Simulation summary

Crystal; Space group; Method; Volume per atom [Å^3/atom]
rhombohedral InB4NAs4; R3m; PBEsol; 14